Computed values

formula, space group, method, reflectance (450 nm) [%], reflectance (550 nm) [%], reflectance (633 nm) [%], reflectance (650 nm) [%]
La2PbSb, Cmcm, r2SCAN+rVV10, 43, 40, 43, 44